{"formula": "GaBBi2", "sg": "P3m1", "case": "+1.6% biaxial strain in the (0001) plane, other dimensions held", "xc": "PBE", "remark": "doubtful", "E(ε) − E(0) [meV/atom]": 4.265}